Simulation summary

Calculations on interstitial H in monoclinic Ga4TiO8 (#12) with r²SCAN with HSE06 band edges (remark: further charges may be stable) yield an unpaired electron number in the q = +1 state of 0.00 and an unpaired electron number in the q = 0 state of 1.